{"formula": "bare Ru(0001)", "case": "F atom (bonded to 3 Ru of the surface; one of 2 alike) of reacted XeF2 (split into Xe (on Ru) and 2 × F (on Ru)), coverage 0.99 per nm²", "xc": "r²SCAN+rVV10", "remark": "other products may be lower", "length of the shortest bond from fluorine to surface ruthenium [angstrom]": 2.24, "longest F–Ru bond length to the surface [angstrom]": 2.28, "z − z(top heavy atom of the adsorbate-free surface) [angstrom]": 1.6}